Computed values

Task: estimate the WC result for the (110) surface of LaRhGe (C2/m) (8.2 Å film).
Answer: work function 3.8 eV

Task: estimate the DFT-PBEsol result for the (110) surface of WPtNi (I4mm) (3.8 Å film).
Answer: work function 4.9 eV